Computed values

Within HSE06 hybrid DFT, an iron-for-titanium substitution in anatase TiO₂ (charge 0, spin 2, about D2d symmetry, nucleus: Ti with 6 O at 1.88 to 2.01 Å, 3.04 Å from the atom with the most spin, mean of 4 alike) (remark: hardly checked against measurements for such a metal) is found to have a principal ⁴⁷Ti hyperfine value (smallest in size) of -0.49 MHz, a principal ⁴⁷Ti hyperfine value (middle in size) of -0.58 MHz, a principal ⁴⁷Ti hyperfine value (largest in size) of -1.21 MHz and a core-polarization part of the isotropic ⁴⁷Ti hyperfine coupling of 0.06 MHz. Within HSE06 hybrid DFT, a defect pair of a titanium-for-hafnium substitution and hydrogen in an interstitial position in monoclinic HfO₂ (P2₁/c, no. 14) (charge 0, spin 1/2, about C1 symmetry, nucleus: Ti with 7 O at 2.08 to 2.20 Å and 1 H at 2.20 Å, part of the defect and with the most spin) (remark: transition-metal guests' couplings missed their lab check; much of the isotropic part may be the PAW potential's error; the orbital term is left out, and may be large) is found to have a principal ⁴⁷Ti hyperfine value (smallest in size) of 23.6 MHz, a principal ⁴⁷Ti hyperfine value (middle in size) of 30.5 MHz, a principal ⁴⁷Ti hyperfine value (largest in size) of 80.2 MHz and a core-polarization part of the isotropic ⁴⁷Ti hyperfine coupling of 61.3 MHz. Within HSE06 hybrid DFT, titanium in an interstitial position in beta-Si₃N₄ (charge +2, spin 1, about S6 symmetry, nucleus: Ti with 6 N at 2.39 Å, part of the defect and with the most spin) (remark: transition-metal guests' couplings missed their lab check; much of the isotropic part may be the PAW potential's error; the orbital term is left out, and may be large) is found to have a principal ⁴⁷Ti hyperfine value (smallest in size) of 38.4 MHz, a principal ⁴⁷Ti hyperfine value (middle in size) of 39.4 MHz, a principal ⁴⁷Ti hyperfine value (largest in size) of 39.4 MHz and a core-polarization part of the isotropic ⁴⁷Ti hyperfine coupling of 51.2 MHz.